Simulation summary

Calculations on Sr₃CaSe₄ (Pm3̄m) with DFT-r2SCAN yield a hole eff. mass (directional harmonic avg.) of 0.455 m0, a max. Γ phonon freq. (computed cell) of 160.3 cm⁻¹ and a mixing energy relative to SrSe and CaSe in the Fm3̄m structure of 18.62 meV/atom.
With DFT-r2SCAN, we obtain for InAlTe₃ (Cc) (remark: doubtful) a hole eff. mass (directional harmonic avg.) of 0.454 m0.
Calculations on K₃RbGe₂I₈ (Amm2) with DFT-r2SCAN yield a hole eff. mass (directional harmonic avg.) of 0.127 m0.
With DFT-r2SCAN, we obtain for YSc₃Al₂N₆ (Cm) a hole eff. mass (directional harmonic avg.) of 0.441 m0, a G_Hill of 132.9 GPa, a Young's modulus (Voigt–Reuss–Hill average) of 328.2 GPa, a mixing energy relative to Sc₂AlN₃ and Y₂AlN₃ in the C2/m structure of 31.04 meV/atom, a Hill-averaged Poisson ratio of 0.235 and a polycrystalline P-wave velocity of 9.160 km s⁻¹.
Calculations on SrNiO3 (P63mc) with DFT-PBEsol yield a hole eff. mass (directional harmonic avg.) of 3.719 m0, a G_Hill of 25.48 GPa, a Young's modulus (Voigt–Reuss–Hill average) of 69.39 GPa, a c11 of 165.8 GPa and a c12 of 51.87 GPa.
With DFT-r2SCAN, we obtain for Y₂ScGa₃O₉ (P6₃) (remark: doubtful) a hole eff. mass (directional harmonic avg.) of 2.917 m0.
With DFT-PBEsol, we obtain for ScIn₄N₅ (Cm) a hole eff. mass (directional harmonic avg.) of 0.769 m0, a G_Hill of 48.58 GPa, a Young's modulus (Voigt–Reuss–Hill average) of 130.4 GPa, a Hill-averaged Poisson ratio of 0.343 and a polycrystalline P-wave velocity of 5.688 km s⁻¹.
With r²SCAN+SOC, we obtain for MgAg₂SiSSe₃ (Cm) a hole eff. mass (directional harmonic avg.) of 0.827 m0.
Calculations on ZrSnSe4 (P21/m) with rVV10 (remark: doubtful: the gap is so narrow that the bands may be inverted) yield a hole eff. mass (directional harmonic avg.) of 0.289 m0.
With AM05, we obtain for Sn₂SiSe₄ (Cm) a hole eff. mass (directional harmonic avg.) of 0.245 m0.
Calculations on Mg₂Cd₃STe₄ (R3m) with DFT-r2SCAN yield a hole eff. mass (directional harmonic avg.) of 0.339 m0.
With DFT-PBEsol, we obtain for Rb2SrSe2O8 (R-3m) (remark: doubtful) a hole eff. mass (directional harmonic avg.) of 4.198 m0.
Calculations on NaLiScSbS₄ (P2/m) with DFT-PBEsol yield a hole eff. mass (directional harmonic avg.) of 0.298 m0, a G_Hill of 32.81 GPa, a Young's modulus (Voigt–Reuss–Hill average) of 81.29 GPa, a max. Γ phonon freq. (computed cell) of 311.8 cm⁻¹, a mixing energy relative to Na₂ScSbS₄ and Li₂ScSbS₄ in the P2/m structure of 0.228 meV/atom and a Hill-averaged Poisson ratio of 0.239.
With DFT-r2SCAN, we obtain for Li2ZnSiSeSTe2 (P1) (remark: doubtful) a hole eff. mass (directional harmonic avg.) of 0.850 m0.
Calculations on Ba₂Ag₂Cu₂Se₃S (Cm) with BEEF-vdW yield a hole eff. mass (directional harmonic avg.) of 0.609 m0.
Calculations on K₂B₄BiPO₁₂ (P1̄) with HLE17 (remark: doubtful) yield a hole eff. mass (directional harmonic avg.) of 4.100 m0.